Calculated properties

monoclinic ZrO2 [P21/c], defect pair of carbon substituting for oxygen and magnesium substituting for zirconium, charge -1, spin 1/2, on the O site with 3 Zr at a mean 2.09 Å, about C1 symmetry, nucleus: Zr with 6 O at 2.05 to 2.29 Å and 1 C at 2.61 Å, 2.61 Å from the atom with the most spin by PBEsol on HSE06 geometries (remark: this charge is never the stable one; the isotropic part is numerically unsure by about 3 MHz; the isotropic part lacks core polarization) => ⁹¹Zr isotropic hyperfine coupling constant -58.5 MHz
ordered Hf0.5Zr0.5O2 [Pc], defect pair of fluorine substituting for oxygen and scandium substituting for hafnium, polar orthorhombic phase, Hf and Zr in alternate (001) planes, charge -1, spin 1/2, on the O site with 2 Hf and 1 Zr at a mean 2.11 Å, about C1 symmetry, nucleus: Zr with 7 O at 2.02 to 2.30 Å, 3.52 Å from the atom with the most spin by DD-PBE0 on HSE06 geometries (remark: hardly checked against measurements for such a metal; much of the isotropic part may be the PAW potential's error; the isotropic part is numerically unsure by about 3 MHz; the orbital term is left out, and may be large; the isotropic part lacks core polarization) => ⁹¹Zr isotropic hyperfine coupling constant -7.73 MHz
ZrSiO4 [I41/amd], nitrogen substituting for oxygen, charge +2, spin 1/2, about C1 symmetry, nucleus: Zr with 8 O at 2.04 to 2.53 Å, 3.43 Å from the atom with the most spin by HSE (remark: a lower, rearranged state exists; the isotropic part is numerically unsure by about 3 MHz; the isotropic part lacks core polarization) => ⁹¹Zr isotropic hyperfine coupling constant -3.57 MHz